First-principles data

compound	symmetry	case	functional	remark	result
(2 0 1)-oriented URuSi surface	Pnma, orthorhombic	-	DFT (r2SCAN)	-	WF 3.43 eV
SnWO4	Pnna, orthorhombic	-	DFT (r2SCAN)	-	phonon thermal conductivity κ_ph in the direction where it is highest, from the Boltzmann equation with r2SCAN at 300 K 1.80 W/(m·K)
Y2Ni	C2/m	-	DFT (r2SCAN)	the magnetic order is undecided	magnetic moment per atom 0.18 μB per atom
LaAsTe	Pnma, orthorhombic	-	hybrid DFT (HSE06)	-	computed direct gap E_g^dir 0.47 eV
BaCuO2	Cmcm, orthorhombic	-	Meep, on r2SCAN with the gap of HSE06	-	WGP ER (λ = 248 nm) 5.8 dB; WGP transmission T (λ = 248 nm) 58 %
Ru3Os	P63/mmc, hexagonal	-	DFT (r2SCAN)	-	signed spin polarisation of the current (majority +, minority −) 0.00 %; lowest intraband plasma frequency over all polarization directions 6.60 eV; highest Drude plasma frequency along any direction 7.63 eV; resistivity–mean free path product 6.5 10⁻¹⁶ Ω m²; resistivity–mean free path product along the most favorable axis 6.1 10⁻¹⁶ Ω m²; worst-axis ρλ product 7.6 10⁻¹⁶ Ω m²
(1 0 0)-oriented La3Mg4Si4 surface	Immm, orthorhombic	-	DFT (r2SCAN)	-	E_surf 0.92 J/m²
ZrTi3N3	R3m, rhombohedral	-	DFT (r2SCAN)	the magnetic order is undecided	maximum local moment m_max 0.23 Bohr magnetons; saturation magnetic polarisation J_s 0.00 T; unsigned degree of spin polarisation at E_F 0.00 %; magnetic energy difference ΔE = E_other − E_FM (lowest-energy other order) -1 meV per magnetic atom
Nd2O2(CO3)	Cmcm, orthorhombic	-	hybrid DFT (HSE06)	4f levels left out	computed VBM–CBM gap 5.53 eV
La4Te7	P-42m, tetragonal	-	r2SCAN+rVV10	-	formation energy from the elements -1.74 eV per atom
diamond cubic Si	-	-	HSE06+D3	-	formation energy from the elements 0.00 eV per atom
Be2Si2AsP3	C2	-	hybrid DFT (HSE06)	-	lattice contribution to the thermal conductivity at 300 K, maximum over all directions (Boltzmann transport, HSE06) 94.17 W/(m·K)
La2NiOsO6	R-3	-	DFT (r2SCAN)	-	maximum local moment m_max 1.59 Bohr magnetons; saturation magnetic polarisation J_s 0.00 T; magnetic energy difference ΔE = E_other − E_FM (lowest-energy other order) -41 meV per magnetic atom
LiGaTeS	Pna21, orthorhombic	temperature: 600, bands: hse06, carriers: electrons, doping: 19	phonons at Γ and the response to a field (r2SCAN+rVV10)	-	static dielectric constant ε_s (AMSET input) 8.7; polar phonon effective energy ħω_eff 37 meV
monoclinic LiYO2	-	-	hybrid DFT (HSE06)	-	computed direct gap E_g^dir 5.81 eV
Dy2Fe5B4	Fmmm, orthorhombic	-	DFT (r2SCAN)	-	incompressibility 163 GPa